First-principles data

At the r2SCAN+rVV10 on rescaled r2SCAN geometries level, N trapped at a vacancy of Nb in NbAl3 (I4/mmm) (remark: not checked against measurements) shows a log10 of the vacancy-to-host-atom ratio at which half of the nitrogen is trapped at 100 °C of -19.1, a log10 of the vacancy-to-host-atom ratio at which half of the nitrogen is trapped at 400 °C of -10.9 and a log10 of the vacancy-to-host-atom ratio at which half of the nitrogen is trapped at 800 °C of -7.1.